DFT results

At the rev-vdW-DF2//r2SCAN+rVV10 level, the removal of one surface atom as TiCl(g) on initially clean (100) surface of TiN after 1.4 N per nm² have each been replaced by 3 Cl (0.71 nm² cell) (remark: not checked against measurements; an upper bound) shows a removal energy at the easiest site found, with any ligands taken from the surface of 7.82 eV. At the ωB97X-D3(BJ) level, the transition state of the gas-phase protolysis RhCp(CO)2 + CH3OH → Rh(CH3O)(CO)2 + CpH (singlet path) shows an abs(ν_imag) of 706 cm^-1 and a net charge of the first reactant fragment from Hirshfeld population analysis of 0.13 e. According to r2SCAN on HSE06 geometries, the C–H complex (C_O–Hᵢ) in m-zirconium oxide (charge 0, spin 1/2, on the O site with 3 Zr at a mean 2.09 Å, about C1 symmetry, nucleus: Zr with 6 O at 2.10 to 2.24 Å, 1 C at 2.21 Å and 1 H at 2.25 Å, 2.21 Å from the atom with the most spin) (remark: this charge is never the stable one) has a N↑ − N↓ in the atom's Voronoi cell of 0.013 electrons. At the rev-vdW-DF2 level, CH₃CH₂CH₃ on Si-terminated C54-TiSi₂(111) (remark: this method missed its lab check on binding energies) shows a Gibbs free energy change on adsorption (harmonic) at 200 °C and 10 Pa of 0.77 eV, a Gibbs free energy change on adsorption (harmonic) at 300 °C and 10 Pa of 0.98 eV and a Gibbs free energy change on adsorption (harmonic) at 400 °C and 10 Pa of 1.18 eV. At the r2SCAN meta-GGA level, an N dangling bond (backed by three Ga) near the interface of Al2O3 on GaN(0001) (1.3 Å into the GaN from interface 2, the N face, (000-1), of GaN against Al2O3) (remark: one site in one model; shallow levels aren't counted) shows an equilibrium charge state with E_F = E_VBM of GaN of 0.00 e and a stable charge state at the CBM of GaN of -1 e. According to PBE0-D3(BJ)//ωB97X-D3(BJ), the gas-phase dissociative electron attachment e⁻ + CpH → Cp + H⁻ (parent molecule: cyclopentadiene) (remark: not checked against measurements) has a thermochemical threshold E_th(0 K) of 2.73 eV. At the HSE06 + one-dimensional multiphonon theory level, As on Si's site next to a vacancy of Si in diamond cubic Si (Fd-3m) (net spin 0 μB at charge +1 and 1 μB at charge 0) (remark: such values missed their lab check badly, and real capture can be far faster) shows a direct multiphonon hole capture cross-section at 300 K, charge state 0 of 2.8e-14 cm², a direct multiphonon hole capture cross-section at 150 K, charge state 0 of 3.6e-14 cm², a direct multiphonon hole capture cross-section at 450 K, charge state 0 of 2.2e-14 cm², a hole capture coefficient C_p at 300 K by direct multiphonon capture, initial charge state 0 of 4.3e-07 cm³/s and a local Arrhenius activation energy of the cross-section for capturing a hole at charge 0, near 300 K of -0.01 eV. At the HSE06-D3(BJ)//r2SCAN+rVV10 level, the reaction O-H* + SiH3(NMe2) → O-SiH3* + HNMe2 (first ligand exchange) on α-cristobalite SiO2(101) with 4.9 single silanols per nm² (1.63 nm² cell) shows a position of the reacted slab's lowest empty electronic state relative to E_vac after release of any product gas of -1.29 eV. According to DD-r2SCAN, a Mo-on-Al substitution (Mo_Al) in α-aluminium oxide (R3̄c) (in its lowest form at each charge) (remark: the supercell may bias an open shell's anisotropy; not checked against measurements) has a dE_f/dε for biaxial strain in the (001) plane, tension positive, q = 0 of -266 meV/% and a formation energy change per unit tensile strain under [100] uniaxial stress, defect charge 0 of -94 meV/%. According to ωB97M-V without VV10//ωB97X-D3(BJ), gaseous TiCl3(NMe2) (name: trichloro(dimethylamido)titanium) has a dipole moment of 4.11 D. At the r2SCAN meta-GGA level, an O atom (bonded to 3 In; 3.05 Å from the defect) at an O vacancy holding two H (charge 0; as two H on metals; the missing O was bonded to 1 In and 2 Ga; nearest metals Ga at 1.9 Å, Ga at 2.0 Å, In at 2.2 Å, In at 3.5 Å and Ga at 3.7 Å) in In-Ga-O in the amorphous phase (In:Ga at. ratio 1:1) (remark: such values missed their lab check; a learned potential made the glass) shows a ¹⁷O quadrupole coupling C_Q (eQV_zz/h) of 4.50 MHz and an EFG asymmetry parameter η of 0.63. According to CCSD(T)//ωB97X-D3(BJ), the gas-phase ion-pair formation e⁻ + ZrEt → Zr⁺ + C2H5⁻ + e⁻ (remark: not checked against measurements; a ground state's spin is unsure; an atom's spin-orbit lowering may be too small) has a thermochemical threshold E_th(0 K) of 9.24 eV. At the r2SCAN meta-GGA level, one additional O atom incorporated in an amorphous TiN matrix (in one cell, at the most stable site, with nearby atoms Ti 1.91, Ti 1.95, Ti 2.31 Å away) (remark: a most stable site has a host atom moved to another place, and a lower one may have been missed; a learned potential made the glass) shows a ν_min of the three O modes (host fixed) of 261 cm^-1, an intermediate of the three vibrational eigenfrequencies of the O atom in a static host of 355 cm^-1 and a highest of the three O vibrational frequencies with host atoms fixed of 499 cm^-1. According to LAK on r2SCAN geometries, an O atom (neighbours Ga at 2.01 Å (which has 5 O), In at 2.06 Å (5 O), Zn at 2.10 Å (4 O), In at 2.19 Å (6 O); 3.85 Å from the defect) at interstitial H (charge -1; as H on metal; nearest metals In at 1.8 Å, Ga at 2.1 Å, Ga at 2.6 Å, Ga at 2.8 Å and Ga at 2.8 Å) in InGaZnO₄ quenched into the amorphous state at 3 K ps⁻¹ (remark: such values missed their lab check; a learned potential made the glass; usually not the lowest form at this charge; includes a lasting rearrangement of the glass) has a ¹⁷O quadrupole coupling C_Q (eQV_zz/h) of 2.92 MHz and an EFG asymmetry parameter η of 0.52. According to r2SCAN meta-GGA, a Si dangling bond (backed by one Ge, one O and one Si) with added SH near the interface of HfO2/SiO2 on Si0.75Ge0.25(001) strained to Si (0.6 Å into the Si0.75Ge0.25 from interface 1, the upper (001) face of Si0.75Ge0.25 against SiO2) (remark: one site in one model; the site was built around H, so may be tight; a lower structure may be missing; not checked against measurements) has a passivation reaction energy (negative if exothermic) exchanging atoms with orthorhombic S8 and H2 molecules (Fermi level at mid-gap of Si0.75Ge0.25) of -1.44 eV and a passivation reaction energy (negative if exothermic) from H2S, releasing 1/2 H2 (Fermi level at mid-gap of Si0.75Ge0.25) of -1.16 eV. According to rev-vdW-DF2, CH₂CH* → C₂H₂* + H* on Al/Ir-terminated IrAl(110) (remark: this method missed its lab check) has an E_a from the adsorbed reactant of 0.52 eV. At the r2SCAN meta-GGA level, a Ga atom (bonded to 5 O; 2.88 Å from the defect) at an O vacancy holding two H (charge 0; as two H on metals; the missing O was bonded to 2 Ga and 2 Zn; nearest metals Zn at 1.8 Å, Ga at 2.0 Å, Ga at 2.1 Å, Zn at 2.3 Å and Ga at 3.3 Å) in Ga-Zn-O in the amorphous phase (Ga:Zn at. ratio 5:1) (remark: such values missed their lab check; a learned potential made the glass) shows a ⁷¹Ga NMR quadrupolar coupling parameter C_Q of -20.8 MHz and an EFG asymmetry parameter η of 0.52. According to scalar-relativistic ωB97M-V, a neutral I atom interacting with a neutral Hf atom in vacuum (lowest electronic state found, relative to the separate atoms) (remark: not checked against measurements) has an interaction energy at a separation of 0.4 Å of 8293.0 eV, an interaction energy at a separation of 0.45 Å of 5711.9 eV, an interaction energy at a separation of 0.5 Å of 4064.1 eV, an interaction energy at a separation of 0.6 Å of 2211.3 eV, an interaction energy at a separation of 0.7 Å of 1263.4 eV and an interaction energy at a separation of 0.8 Å of 747.0 eV. At the HSE06 (relaxed in HSE06) level, interstitial hydrogen in amorphous indium gallium oxide (In:Ga = 3:1) (mean over samples, Fermi level at the conduction band minimum, against ½H2) (remark: a learned potential made the glass; not checked against measurements) shows a formation energy of the energetically most favourable site, charge +1 of -1.31 eV and a formation energy E_f at the most favorable site for charge -1, with the -1 state restricted to the hydride of 0.98 eV. According to RPBE on r2SCAN geometries, Se substituting for Rh at the (111) coherent twin boundary in metallic rhodium (Fm3̄m) (remark: not checked against measurements) has an E_seg at the site nearest the fault plane, negative for binding of -0.094 eV. According to ωB97M-V/SMD//B3LYP-D4, the aq. reaction forming Ti(OH)₃(OOH) plus Ti(OH)₃(NH₂) from H₂O plus Ti(OH)₂(OOH)(NHTi(OH)₃) (undissociated molecules at 1 mol/L in pure water, no explicit solvent) (remark: checked against only a few measurements) has a change in Gibbs energy on reaction at 25 °C of -48.9 kJ/mol and a reaction energy (electronic, no ZPE or thermal corrections) of -28.7 kJ/mol. At the r2SCAN+rVV10 level, the band of the O-H stretch of weakly hydrogen-bonded OH bonded to three Mg and Mo (2 modes per cell) at the reacting site after the step O-H* + MoO2Cl2 → O-MoO2Cl* + HCl on hydroxylated MgO(111), with 13.1 bridging OH per nm² (0.9 nm² cell) (remark: not checked against measurements; the product may have lower forms) shows an absolute IR intensity A per cell (E-field perpendicular to the surface) of 11 km/mol. At the LAK on r2SCAN geometries level, a Ga atom (bonded to 4 O; 3.63 Å from the defect) at an O vacancy (charge +2; the missing O was bonded to 3 In and 1 Zn; nearest metals In at 2.3 Å, In at 2.4 Å, In at 2.4 Å, Zn at 2.7 Å and Ga at 3.6 Å) in amorphous oxide with a metal composition of In:Ga:Zn = 4:1:1 (remark: such values missed their lab check; a learned potential made the glass; includes a lasting rearrangement of the glass) shows a ⁷¹Ga NMR quadrupolar coupling parameter C_Q of -10.0 MHz. According to DFT-LDA, polar orthorhombic (Pca21) Hf0.5Zr0.5O2 with Sm on 12.5% of the cation sites and compensating vacancies on 3.12% of the O sites (stress-free, one quasi-random Hf14Zr14Sm4O62 cell, single domain, axis 1 the long one and 3 along the polarization as counted from fluorite) (remark: not checked against measurements; the polar phase is strongly distorted; functionals disagree widely) has a piezoelectric strain constant d33 of 2.7 pm/V and a d33,f with in-plane substrate clamping, along c of 2.72 pm/V. According to HSE06-D3(BJ)//r2SCAN+rVV10, the reaction H(g) + H* → H2(g) (abstraction by a radical) at a surface P atom on H-covered InP(001)-2×2 (one H on each dimer, 1.39 nm² cell) (remark: r2SCAN+rVV10 missed its lab check on barriers; no saddle was found) has an overall energy barrier including desorption (largest rise from any state to a later one) of 0.11 eV. At the ωB97M-V//ωB97X-D3(BJ) level, gaseous CuH2⁻ (anion of: copper dihydride) shows a lowest-energy spin multiplicity of 1. According to r2SCAN+rVV10, a 5-atom Ta cluster on bare TiC(100) (lowest heaped or upright form) has a closest Ta···Ta contact within the cluster of 2.59 Å, a closest contact with a surface C atom of 2.06 Å, a sum of the Bader charges of the cluster atoms of 1.34 e, a net Hirshfeld spin moment of the cluster of 0.8 μB and an energy to detach the cluster from the support with its shape held frozen (positive if bound) of 12.21 eV. At the HSE06+D3(BJ) level, an O vacancy near the interface of amorphous SiO₂ on monolayer MoS₂ (2.5 Å into the amorphous SiO2 from interface 1, total charge 0, reaction: Si-Si + H2O → Si-OH + H-Si) (remark: one path at one site in one model; the reactants have a lower arrangement; not checked against measurements) shows a ΔE‡ (forward) of 1.05 eV and a ΔE_rxn of -2.26 eV. According to HSE06 hybrid DFT, Ti at an interstitial site (Tiᵢ) in wurtzite cadmium selenide (remark: a lower state may be missing; spin-orbit coupling matters here, and is left out; less sure for a partly filled d or f shell; a charge may not be stable; this method missed its lab check) has a (3+/2+) level relative to the valence band maximum of 0.25 eV and a (3+/2+) level's depth below the conduction band minimum of 1.33 eV. At the r2SCAN on r2SCAN+rVV10 geometries level, a C atom (in C2H6NSi; bonded to 3 H and N; one of 2 alike) of reacted SiH3(NMe2) (split into C2H6NSi (on Ru) and 3 × H (on Ru)) on bare Ru(0001) slab (coverage 0.99 per nm²) (remark: other products may be lower) shows a Bader atomic charge q(C) in the electronic ground state of 0.32 e. According to r2SCAN+rVV10, Ti on Al(100) in pseudomorphic registry (remark: this method missed its lab check on wetting) has a ΔE per atom for adding monolayer 1 from unstrained bulk metal (< 0 for wetting) of 0.13 eV, a formation energy per atom of monolayer 2 relative to the unstrained bulk metal of -0.21 eV, a formation energy per atom of monolayer 3 relative to the unstrained bulk metal of 0.09 eV, a change in surface energy on adding the first monolayer, relative to the bulk metal of 0.27 J/m², an average energy per atom to desorb the whole first monolayer as free atoms of 4.74 eV and a burial energy per atom of the first monolayer, below the substrate's top layer of -0.90 eV. At the r2SCAN (VASP) level, Al substituting for Ga at the (111) coherent twin boundary in gallium(III) arsenide (F4̄3m) (a rotation twin, charge 0) (remark: not checked against measurements) shows an E_seg at the site nearest the fault plane, negative for binding of -0.002 eV and an E_seg at the most stable site near the fault, negative for binding of -0.009 eV.